DFT results

TiTaRu2 (Cmmm), vanadium substituting for Ti (site 2 of 2), sublattice concentration 1/6 by PBEsol+DMFT -> largest lasting moment of a d shell in the paramagnet 0.628 μB, largest instantaneous moment of a d shell 1.925 μB
TiFeIrGa (F-43m) by PBEsol+DMFT -> largest lasting moment of a d shell in the paramagnet 0.112 μB, largest instantaneous moment of a d shell 1.685 μB, mass enhancement of the quasiparticles 1.378
ZrV3C4 (R-3m) by PBEsol+DMFT -> largest lasting moment of a d shell in the paramagnet 0.154 μB, largest instantaneous moment of a d shell 1.742 μB
MgPtPd4 (Cmmm) by PBEsol+DMFT -> largest lasting moment of a d shell in the paramagnet 0.059 μB, largest instantaneous moment of a d shell 0.652 μB, mass enhancement of the quasiparticles 1.073
ScMn2Al5 (I4/mmm) by PBEsol+DMFT -> largest lasting moment of a d shell in the paramagnet 2.613 μB, largest instantaneous moment of a d shell 3.009 μB
Pt3Ni5 (Cmmm) by PBEsol+DMFT -> largest lasting moment of a d shell in the paramagnet 0.323 μB, largest instantaneous moment of a d shell 1.063 μB, mass enhancement of the quasiparticles 1.817
W3MoCrN5 (P3m1) by PBEsol+DMFT -> largest lasting moment of a d shell in the paramagnet 1.705 μB, largest instantaneous moment of a d shell 2.537 μB
MoFe2Al(110) (Fm-3m), 6.1 Å thick by PBEsol+DMFT (remark: not the ground state) -> largest lasting moment of a d shell in the paramagnet 0.516 μB, largest instantaneous moment of a d shell 1.871 μB, mass enhancement of the quasiparticles 1.555
NiSeO3 (Pnma) by PBEsol+DMFT (remark: not the ground state) -> largest lasting moment of a d shell in the paramagnet 1.889 μB, largest instantaneous moment of a d shell 1.921 μB
BaMn2PAs (I4mm) by PBEsol+DMFT -> largest lasting moment of a d shell in the paramagnet 1.797 μB, largest instantaneous moment of a d shell 2.554 μB
HP3-SiS2, Nb_Si, sublattice concentration 1/8 by PBEsol+DMFT -> largest lasting moment of a d shell in the paramagnet 0.885 μB, largest instantaneous moment of a d shell 1.714 μB
Lu3NiGa2Ge3 (P-62m) by PBEsol+DMFT -> largest lasting moment of a d shell in the paramagnet 0.076 μB, largest instantaneous moment of a d shell 0.981 μB, mass enhancement of the quasiparticles 1.069
CoC4N2H4Cl2 (Cmmm), sheet, 2 layers by PBEsol+DMFT -> largest lasting moment of a d shell in the paramagnet 2.845 μB, largest instantaneous moment of a d shell 2.880 μB
MnAl6 (Cmcm) by PBEsol+DMFT -> largest lasting moment of a d shell in the paramagnet 0.245 μB, largest instantaneous moment of a d shell 1.890 μB
ReFeP (Pnma), (010) surface, 5.6 Å film by PBEsol+DMFT -> largest lasting moment of a d shell in the paramagnet 1.048 μB, largest instantaneous moment of a d shell 1.976 μB, mass enhancement of the quasiparticles 1.815
MnFe2Ni (P-6m2) by PBEsol+DMFT -> largest lasting moment of a d shell in the paramagnet 2.902 μB, largest instantaneous moment of a d shell 3.283 μB